Computed values

Task: estimate the r²SCAN+rVV10 result for CdKSb in Pnma.
Answer: volume 29.7 Å3/atom

Q: What does r²SCAN+rVV10 give for TeSe in P1?
A: The volume is 30.3 Å3/atom.